Computed values

CaY3Bi4 (P2/c), (110) surface, 11.2 Å film / DFT-PBEsol / electron work function 4.3 eV
Pd3S2 (R32), (10-11) surface, 17.5 Å film / DFT-PBEsol / electron work function 4.9 eV
intermetallic MgY₂Sc, slab model of the (110) surface, around 7 angstroms thick, outermost magnesium swapped out for cadmium / mBEEF / electron work function 3.0 eV
Ta2NbAsP2, (010) film, about 15 Å thick ({10-10} on the underlying hexagonal axes) / BEEF-vdW / electron work function 4.4 eV
La6Sn3O2 (I4/mmm), (101) surface, 4.8 Å film / DFT-PBEsol / electron work function 2.3 eV
lanthanum nickel tin silicide (LaNiSnSi) (Cmcm, no. 63), (001) surface plane, 4.3 Å slab / DFT-PBEsol / electron work function 4.1 eV
intermetallic Ni₂CuIn₂, slab model of the (112̄0) surface, ~8 Å thick, indexed on the ordered crystal's axes, outermost In replaced by Sn / SOGGA / electron work function 4.5 eV
intermetallic Sc₂IrAl (P4/mmm, no. 123), (110) surface plane, 9.3 Å slab / DFT-HSE06 / electron work function 4.0 eV
MgLaNiAl, (110) film, about 8 Å thick (on the ordered crystal's own axes), with Ga for the outermost Al / WC / electron work function 3.6 eV
intermetallic Sc₈AgGa₂ (C2/m, no. 12), (110) surface plane, 13.3 Å slab / DFT-HSE06 / electron work function 3.3 eV
copper antimonide (Cu₅Sb), slab model of the (010) surface, around 8 angstroms thick, outermost antimony swapped out for bismuth / DFT-HSE06 / electron work function 4.1 eV
Mg2YAg, (110) film, about 7 Å thick, with Cd for the outermost Mg / DFT-PBEsol / electron work function 3.7 eV
intermetallic NbPd₂Al₃ (P4/mmm, no. 123), (101) surface plane, 8.5 Å slab / MS-PBEl / electron work function 4.3 eV
Co3Pt (I4/mmm), (100) surface, 9.0 Å film / DFT-HSE06 (remark: doubtful: the cells may be in different spin or electronic states, so their differences needn't come from the stated change) / electron work function 4.4 eV
Ba3Au4Cu2 (C2/m), (010) surface, 4.6 Å film / DFT-r2SCAN / electron work function 3.3 eV
intermetallic Ba₆Sr₂Pd (Fm3̄m, no. 225), (111) surface plane, 7.2 Å slab / HISS / electron work function 2.2 eV
Hf₂SSe₅Ta, freestanding sheet / DFT-PBEsol / electron work function 5.0 eV
MgTiZn (P4/nmm), (001) surface, 10.3 Å film / r²SCAN+D3(BJ) / electron work function 3.7 eV
intermetallic Fr₃Bi (Fm3̄m, no. 225), (110) surface plane, 9.9 Å slab / DFT-HSE06 (remark: doubtful: this k-mesh is coarse for a metal) / electron work function 2.5 eV
intermetallic FePt₂Zn (P4/mmm, no. 123), (110) surface plane, 5.9 Å slab / DFT-PBEsol / electron work function 5.0 eV
HfCoAl2 (Cmcm), (001) surface, 16.5 Å film / mBEEF / electron work function 4.2 eV
intermetallic FrNa₂Bi (Pmmn, no. 59), (100) surface plane, 8.2 Å slab / DFT-PBEsol (remark: doubtful) / electron work function 3.1 eV
intermetallic NbW₄Mo (Amm2, no. 38), (010) surface plane, 9.5 Å slab / DFT-PBEsol (remark: doubtful: the cells may differ in a second way, such as a distortion that only some of them made, so their differences needn't come from the stated change) / electron work function 4.3 eV
intermetallic Sc₆Au₅Ag, slab model of the (010) surface, thickness ≈ 7 Å, indexed as {110} in the underlying cubic cell, Li substituted for the outermost Au / mBEEF / electron work function 3.7 eV